Computed values

formula, case, method, remark, result
"InGaZnO4 (amorphous, quench rate = 3 K/ps)", "O atom (bonded to 3 In and 1 Zn; 2.83 Å from the defect) at an O vacancy (charge +2; the missing O was bonded to 2 In, 1 Ga and 1 Zn; nearest metals Zn at 2.3 Å, Ga at 2.3 Å, In at 2.4 Å, In at 2.4 Å and Zn at 3.7 Å)", DFT (r2SCAN), such values missed their lab check; a learned potential made the glass, ¹⁷O quadrupolar coupling constant C_Q -1.87 MHz; η (EFG) 0.85
bare (0001)-oriented β-Si3N4 surface, "Mo atom (bonded to 6 C, and to Si of the surface) of intact adsorbed Mo(CO)6, at a coverage of 0.67/nm²", r2SCAN on r2SCAN+rVV10 geometries, "the surface is metastable, as it has a lower form; at best metastable, as a reacted form is lower", "Bader charge on Mo in the ground state 1.33 e; final-state Bader charge of Mo, including the core-hole charge 0.94 e; increase in the adsorbate's Bader electron population with the core hole (an overestimate of the charge transfer) 0.50"
amorphous gallium zinc oxide with an atomic Ga:Zn ratio of 1:1, "H atom (neighbours Ga at 1.67 Å (which has 4 O), Zn at 1.76 Å (3 O); nearest O at 2.61 and 2.62 Å) at an O vacancy holding two H (charge 0; as two H on metals; the missing O was bonded to 2 Ga and 1 Zn; nearest metals Ga at 1.8 Å, Zn at 2.0 Å, Zn at 3.0 Å, Zn at 3.1 Å and Ga at 3.2 Å)", HSE06 on r2SCAN geometries, "such values missed their lab check, which had only other elements; a learned potential made the glass; includes a lasting rearrangement of the glass", ²H quadrupole coupling constant C_Q 0.081 MHz; η (EFG) 0.15
a-In–Ga–Zn–O with cation ratio In:Ga:Zn = 1:1:4, "O atom (neighbours Zn at 1.92 Å (which has 4 O), Zn at 2.04 Å (4 O), Ga at 2.08 Å (4 O), In at 2.12 Å (5 O); 2.49 Å from the defect) at an O vacancy (charge 0; the missing O was bonded to 2 Ga and 2 Zn; nearest metals Ga at 1.5 Å, Ga at 1.6 Å, Zn at 2.5 Å, Zn at 2.8 Å and Zn at 3.3 Å)", r2SCAN ΔSCF, not checked against measurements; a learned potential made the glass; includes a lasting rearrangement of the glass, core-electron binding energy shift ΔCEBE of O 1s from the O mean in the defect-free film -0.01 eV
interstitial O near the interface of Al2O3 on cation-terminated In0.5Ga0.5As(001), "0.8 Å into the In0.5Ga0.5As from interface 2, the lower cation-terminated (001) face of In0.5Ga0.5As against Al2O3, bonded to 1 As + 1 In at charge 0, bonded to 1 Ga + 2 In at charge -2", HISS, one site in one model; shallow levels aren't counted, sole stable charge state within the In0.5Ga0.5As band gap 0.00 e
CO* → C* + O* on F-precovered Mo(110) (10.7 F atoms/nm²), supercell area of 1.12 nm², r2SCAN+rVV10//rev-vdW-DF2, "not checked against measurements; the layer rearranges into a higher form than its reference, and a lower one may exist; the layer has a lower arrangement that the search missed", reaction energy for separately adsorbed reactants and products -2.06 eV
the reaction Ru(acac)2(CO)2* → Ru(CH3C(O)CHC(CH2)O)(acac)(CO)2* + H* on Ru(0001) precovered with 7.5 O per nm², "1.59 nm² cell, acac: acetylacetonate", harmonic transition-state theory on rev-vdW-DF2, "this method missed its lab check on clean surfaces' barriers; may be too fast, as any rise to the separated fragments isn't counted", "200 °C forward rate constant, log10(k/s⁻¹) 12.4; 300 °C forward rate constant, log10(k/s⁻¹) 12.5; 400 °C forward rate constant, log10(k/s⁻¹) 12.6"
m-hafnium oxide, "Ni at an interstitial site, total spin moment of 1 μB in the -1 charge state and 0 μB in the -2 charge state", hybrid DFT (HSE06), "one charge is never the lowest (negative U); a lower electronic state was found; one vibration describes it poorly; such barriers missed their lab check, and real ones can be far lower", "classical e⁻ capture barrier (CCD curve crossing, q_initial = -1) 0.26 eV; Marcus barrier for conduction-band electron capture by the -1 charge state 0.14 eV"
wurtzite AlN co-doped with Ca (16.7% of cation sites) and Zr (16.7% of cation sites), "(0001) epitaxial film, +3% biaxial strain, alloy modeled by one Al32Ca8Zr8N48 SQS, polarization reversal of 48 formula units along the lowest path found without constraints", DFT (PBEsol), not checked against measurements, switching barrier Eb 30.4 meV per formula unit
amorphous indium gallium oxide with an atomic In:Ga ratio of 2:1, "O atom (bonded to 2 In and 1 Ga; 2.70 Å from the defect) at interstitial H (charge -1; as a hydroxyl; nearest metals Ga at 2.4 Å, In at 2.5 Å, In at 2.7 Å, In at 2.9 Å and In at 3.0 Å)", DFT (r2SCAN), "such values missed their lab check; a learned potential made the glass; the structure isn't a minimum in HSE06; it may ionize in a larger cell; metals trap two of the electrons, and in HSE06 such forms are almost never as stable as charge +1", ¹⁷O quadrupolar coupling constant C_Q 4.41 MHz; η (EFG) 0.20
SiH2Cl adsorbed on Ni/Si-terminated NiSi(111) precovered with 1.3 iPr-amd per nm², "1.54 nm² cell, iPr-amd: N,N'-diisopropylacetamidinate", optB88-vdW//rev-vdW-DF2, the same calculation in rev-vdW-DF2 missed its lab check on clean surfaces; the clean surface's cell may differ in width, coverage-induced change in adsorption energy from the clean surface (positive if weaker) 0.04 eV
diffusion of the interstitial Cl along the Σ7 (21-30) twin boundary in WC-type TaN, -, DFT (PBEsol), not checked against measurements, ΔEm ([0001]) 2.72 eV
entrance-channel complex of the gas-phase W(OH)Cl4 + H2O → W(OH)2Cl3 + HCl protolysis, in the doublet electronic state, ωB97X-D3(BJ), -, r_W–Cl (bond cleaved in the reaction) 2.32 Å; MBO(W–Cl) for the bond broken during the reaction 1.03; r_H–O (bond cleaved in the reaction) 0.97 Å; MBO(H–O) for the bond broken during the reaction 0.94; separation of the tungsten and oxygen atoms between which the reaction forms a bond 2.24 Å; MBO of the W–O bond that forms in the reaction 0.42
defect complex V_O + 2 F near the heterointerface of a monoclinic HfO2(001) film on amorphous SiO2, "m-HfO2 side of interface 2, defect-interface separation 0.8 Å", hybrid DFT (HSE06), one site in one model; a lower state of another sort isn't counted; not checked against measurements, binding energy (positive if bound) relative to 2 separate atoms of interstitial F 3.4 Å into the monoclinic HfO2 (Fermi level at the VBM of monoclinic HfO2) 6.18 eV; binding energy (positive if bound) relative to 2 separate atoms of interstitial F 3.4 Å into the monoclinic HfO2 (Fermi level at mid-gap of monoclinic HfO2) 6.18 eV
"heavily Ti-doped α-Ga2O3 (R-3c), [Ti] = 6.5×10²⁰ cm⁻³ (1.56% of Ga sites)", "neutral dopant array, unrelaxed cell (undoped r2SCAN lattice), site symmetry 1, SOC off", DFT (r2SCAN), "the same calculation in HSE06 missed its lab check; another form is close in energy, and other methods may prefer it; dopant states pin the Fermi level, so the carrier count is an estimate", "optical effective mass along the c axis (undoped host, rigid bands, same electron concentration) 0.283 m_0; optical effective mass perpendicular to the c axis (undoped host, rigid bands, same electron concentration) 0.274 m_0"
"V_O defect in amorphous In-Zn oxide, In/Zn = 1/2", averaged over sites, hybrid DFT (HSE06), "a learned potential made the glass; not checked against measurements; the RPA puts such levels lower in energy; leaves out sites that trap nothing, so probably too deep for the whole film; some of its traps are shallow in r2SCAN, and may ionise in a larger cell", Ec − ε(2+/0) -0.31 eV